First-principles data

Li7CuSi2 (Pnma, #62) by r²SCAN → Cu 3d electron count per atom (filled states) 9.8, EF-referenced center of mass of the occupied Cu 3d partial DOS -3.22 eV, Si 3p electron count per atom (filled states) 4.2, EF-referenced center of mass of the occupied Si 3p partial DOS -1.91 eV
Na2CuNiF6 (P21/c) by r²SCAN+U → Cu 3d electron count per atom (filled states) 9.1, band center ε_3d − E_VBM of occupied Cu states -3.07 eV, Ni 3d electron count per atom (filled states) 8.1, band center ε_3d − E_VBM of occupied Ni states -1.91 eV, F 2p electron count per atom (filled states) 5.8, band center ε_2p − E_VBM of occupied F states -3.15 eV
K2HgMnCl6 (P-1, #2) by r²SCAN+U+rVV10 → Cl 3p electron count per atom (filled states) 5.7, band center ε_3p − E_VBM of occupied Cl states -2.45 eV
CaMg9Zn3 (C2/m, #12) by r²SCAN → Zn 3d electron count per atom (filled states) 10, EF-referenced center of mass of the occupied Zn 3d partial DOS -7.50 eV
Ba2Ag3Ga (Imm2, #44) by r²SCAN → Ga 4p electron count per atom (filled states) 2.9, EF-referenced center of mass of the occupied Ga 4p partial DOS -1.54 eV
Li2NiZrO4 (I-4m2, #119) by r²SCAN+U → Ni 3d electron count per atom (filled states) 8.2, band center ε_3d − E_VBM of occupied Ni states -2.61 eV, Zr 4d electron count per atom (filled states) 1.8, band center ε_4d − E_VBM of occupied Zr states -3.81 eV, O 2p electron count per atom (filled states) 5.1, band center ε_2p − E_VBM of occupied O states -2.54 eV
Hf2Pt2Au (P4/mbm, #127) by r²SCAN → Hf 5d electron count per atom (filled states) 3.0, EF-referenced center of mass of the occupied Hf 5d partial DOS -3.30 eV, Pt 5d electron count per atom (filled states) 8.9, EF-referenced center of mass of the occupied Pt 5d partial DOS -4.25 eV, Au 5d electron count per atom (filled states) 9.6, EF-referenced center of mass of the occupied Au 5d partial DOS -4.70 eV
HfSn(PO4)2 (C2/m) by r²SCAN → P 3p electron count per atom (filled states) 1.0, band center ε_3p − E_VBM of occupied P states -5.65 eV, O 2p electron count per atom (filled states) 5.0, band center ε_2p − E_VBM of occupied O states -3.42 eV
NbRuZn4 (F-43m, #216) by r²SCAN → Nb 4d electron count per atom (filled states) 4.8, EF-referenced center of mass of the occupied Nb 4d partial DOS -2.59 eV, Ru 4d electron count per atom (filled states) 7.7, EF-referenced center of mass of the occupied Ru 4d partial DOS -2.58 eV, Zn 3d electron count per atom (filled states) 9.9, EF-referenced center of mass of the occupied Zn 3d partial DOS -8.11 eV
Fr3PaTe8 (I-42m, #121) by r²SCAN+rVV10 → Pa 6d electron count per atom (filled states) 3.0, Pa 5f electron count per atom (filled states) 1.7, band center ε_5f − E_VBM of occupied Pa states -1.20 eV, Te 5s electron count per atom (filled states) 1.8, band center ε_5s − E_VBM of occupied Te states -10.71 eV, Te 5p electron count per atom (filled states) 4.3
K2CaCeF8 (I-4m2, #119) by r²SCAN → K 3p electron count per atom (filled states) 6.0, band center ε_3p − E_VBM of occupied K states -8.72 eV, Ce 5d electron count per atom (filled states) 1.1, band center ε_5d − E_VBM of occupied Ce states -2.21 eV, Ce 4f electron count per atom (filled states) 0.8, band center ε_4f − E_VBM of occupied Ce states -1.11 eV
MgHfRh2Ga2 (P-3m1, #164) by r²SCAN → Ga 4p electron count per atom (filled states) 2.5, EF-referenced center of mass of the occupied Ga 4p partial DOS -3.25 eV